formula	symmetry	functional	remark	enthalpy of formation [eV atom⁻¹]
IrGaAl$_{2}$	Cmcm, #63	r2SCAN meta-GGA	-	-0.5
CaZn5Te6	P-31m	PET-OMat-S (machine-learned potential)	-	-0.4
HfZrMn$_{2}$Fe$_{2}$P$_{4}$	C222, #21	MACE-MPA-0 (machine-learned potential)	-	-0.9
TiNbMo$_{4}$	P$\bar{3}$m1, #164	HSE06 hybrid DFT	-	-0.1
PbSn$_{4}$O$_{9}$	C2, #5	MACE-MPA-0 (machine-learned potential)	-	-1.6
ordered ScAs$_{0.25}$Sb$_{0.75}$	Cmmm, #65	AM05	-	-1.0
Zr$_{4}$RuCu	Cmmm, #65	DFT-LDA	-	-0.3
Ba$_{2}$PbS$_{3}$	P$\bar{3}$m1, #164	r2SCAN+D3(BJ)	-	-1.9
HgCdC$_{4}$N$_{4}$S$_{4}$	I$\bar{4}$, #82	vdW-DF3-opt1	-	0.1
Ta$_{3}$WSi$_{2}$	Fmm2, #42	PET-OMAD-S (machine-learned potential)	-	-0.5
Rb$_{3}$CdH$_{5}$	I4/mcm, #140	DFT (PBEsol)	-	-0.2
BaIrAs2	R-3m	N12	doubtful: it relaxed to a cell whose proportions differ from the given one's by over 8%	-0.7
ordered PbS$_{0.4}$Se$_{0.6}$	I4/mmm, #139	DFT-LDA	-	-0.6
CaCu$_{2}$Se$_{2}$	P$\bar{3}$m1, #164	r2SCAN meta-GGA	-	-1.0
Nb2WB6	R-3m	AM05	-	-0.6
LaCO$_{3}$F	P$\bar{6}$2m, #189	r2SCAN meta-GGA	-	-3.0
RuRh3	Pmmm	vdW-DF2	-	0.0
gallium antimonate (GaSbO$_{4}$)	P2$_{1}$/c, #14	DFT-LDA	doubtful: it includes the strain energy of another functional's geometry	-2.0
CaBr$_{4}$	P$\bar{1}$, #2	optB88-vdW	-	-1.6
BaAgAuF6	C2, no. 5	r2SCAN+D3(BJ)	-	-2.2
Au3GaBi2	I4/mmm	optB88-vdW	-	0.0
BaPdSi2	R-3m	SCAN	doubtful: it includes the strain energy of another functional's geometry	-0.6
CaBi$_{2}$HfO$_{6}$	R3, #146	r2SCAN meta-GGA	-	-2.4
ordered Sr0.5Ca0.5Y2Ag2Au	Imm2, no. 44	DFT-LDA	doubtful: it includes the strain energy of another functional's geometry	-0.5
CoFCl	P2$_{1}$/m, #11	r2SCAN+rVV10	-	-1.6
ordered Mg$_{0.75}$Zn$_{0.25}$O	P3m1, #156	DFT (PBEsol)	-	-2.4
CrSn$_{4}$	Im$\bar{3}$m, #229	DFT (PBEsol)	-	0.1
TiMo2SiC4	P3m1	SevenNet-l3i5 (machine-learned potential)	doubtful: it relaxed to a cell whose proportions differ from the given one's by over 8%	0.1
CaAg4Sb2	R-3m	PET-OMAD-S (machine-learned potential)	-	-0.3
LaAuSb	P3m1, #156	rev-vdW-DF2	-	-0.9
Ba$_{3}$SrBi$_{2}$O	Immm, #71	r2SCAN meta-GGA	-	-1.7
SrHfSi2O7	Cmcm, no. 63	DFT (PBEsol)	-	-3.1